With DFT (PBEsol), we obtain for TaIrPdNi (I-4m2) (remark: without LO-TO splitting) a highest Γ-point phonon frequency of 213 1/cm. Calculations on Na3F2Cl (P-3m1) with WC (remark: without LO-TO splitting) yield a highest Γ-point phonon frequency of 309 1/cm. Calculations on AtCl3 (Cmc21) with rVV10 (remark: without LO-TO splitting) yield a highest Γ-point phonon frequency of 291 1/cm. Calculations on In2HfBr6 (C2/m) with r2SCAN meta-GGA (remark: without LO-TO splitting) yield a highest Γ-point phonon frequency of 203 1/cm. With r2SCAN meta-GGA, we obtain for MgZnS2 (I-42d) (remark: without LO-TO splitting) a highest Γ-point phonon frequency of 356 1/cm. With DFT (PBEsol), we obtain for CuGaZn (P4/nmm) (remark: without LO-TO splitting) a highest Γ-point phonon frequency of 231 1/cm. With PET-OMAD-S (machine-learned potential), we obtain for ordered Sn0.125Ge0.25Si0.625 (I-42m) (remark: without LO-TO splitting) a highest Γ-point phonon frequency of 473 1/cm. With PET-OMAD-S (machine-learned potential), we obtain for BeZn4S5 (R3m) (remark: without LO-TO splitting) a highest Γ-point phonon frequency of 598 1/cm. Calculations on ordered Ga0.4Al0.6P0.8As0.2 (Imm2) (+2.4% biaxial strain in the (010) plane) with DFT (PBEsol) (remark: without LO-TO splitting) yield a highest Γ-point phonon frequency of 444 1/cm. Calculations on ordered CdSnS0.5Se1.5 (P3m1) with HSE06 hybrid DFT (remark: without LO-TO splitting) yield a highest Γ-point phonon frequency of 235 1/cm. Calculations on SrCaCd (P4/nmm) with DFT (PBEsol) (remark: without LO-TO splitting) yield a highest Γ-point phonon frequency of 204 1/cm. Calculations on Al3NP2 (P63mc) (at 2.5 GPa) with DFT (PBEsol) (remark: without LO-TO splitting) yield a highest Γ-point phonon frequency of 724 1/cm. With MACE-MPA-0 (machine-learned potential), we obtain for Ca2RuZnO6 (I4/m) (remark: without LO-TO splitting) a highest Γ-point phonon frequency of 690 1/cm. Calculations on TiPtCu2 (I4/mmm) with PET-OMAD-S (machine-learned potential) (remark: without LO-TO splitting) yield a highest Γ-point phonon frequency of 252 1/cm. Calculations on ordered RhCd0.5Hg1.5 (Cmmm) (-3% uniaxial strain along [010]) with r2SCAN meta-GGA (remark: without LO-TO splitting) yield a highest Γ-point phonon frequency of 161 1/cm. With PET-OMAD-S (machine-learned potential), we obtain for Ta4C (I41/amd) (remark: without LO-TO splitting) a highest Γ-point phonon frequency of 653 1/cm. Calculations on ordered Mg0.8Zn0.2O (R3m) with HSE06 hybrid DFT (remark: without LO-TO splitting) yield a highest Γ-point phonon frequency of 685 1/cm. With r2SCAN meta-GGA, we obtain for sulvanite-type Cu3NbTe4 (remark: without LO-TO splitting) a highest Γ-point phonon frequency of 262 1/cm. Calculations on FePtNi2 (P4/mmm) with DFT (PBEsol) (remark: without LO-TO splitting) yield a highest Γ-point phonon frequency of 248 1/cm. Calculations on HfZrNiS4 (Cm) (+2% biaxial strain in the (001) plane, other dimensions held) with r2SCAN meta-GGA (remark: without LO-TO splitting) yield a highest Γ-point phonon frequency of 362 1/cm. With DFT (PBEsol), we obtain for SnZnS2 (C2) (remark: without LO-TO splitting) a highest Γ-point phonon frequency of 293 1/cm. Calculations on KRb2BP2 (I4/mmm) with r2SCAN meta-GGA (remark: without LO-TO splitting) yield a highest Γ-point phonon frequency of 1146 1/cm. Calculations on Ir4NiPd3Si4 (I-42m) with r2SCAN meta-GGA (remark: without LO-TO splitting) yield a highest Γ-point phonon frequency of 466 1/cm. With BEEF-vdW, we obtain for TeAsBr (P3m1) (on the lattice of TeAsCl) (remark: without LO-TO splitting) a highest Γ-point phonon frequency of 228 1/cm. Calculations on Al2Pd3Zn (P4/mmm) with DFT (PBEsol) (remark: without LO-TO splitting) yield a highest Γ-point phonon frequency of 312 1/cm. Calculations on Zn6Te5S (Cm) with rVV10 (remark: without LO-TO splitting) yield a highest Γ-point phonon frequency of 256 1/cm. With DFT (PBEsol), we obtain for Mg4PdAg2 (R-3m) (remark: without LO-TO splitting) a highest Γ-point phonon frequency of 266 1/cm. Calculations on CsNbO3 (R3m) with r2SCAN meta-GGA (remark: without LO-TO splitting) yield a highest Γ-point phonon frequency of 682 1/cm. With r2SCAN meta-GGA, we obtain for Na3WO3F3 (R3) (remark: without LO-TO splitting) a highest Γ-point phonon frequency of 934 1/cm. With DFT (PBEsol), we obtain for Rh (R-3m) (remark: without LO-TO splitting) a highest Γ-point phonon frequency of 236 1/cm. With r2SCAN meta-GGA, we obtain for Sc2RhZn (P4/mmm) (remark: without LO-TO splitting) a highest Γ-point phonon frequency of 265 1/cm. Calculations on HfAuSn (F-43m) with optB88-vdW (remark: without LO-TO splitting) yield a highest Γ-point phonon frequency of 141 1/cm.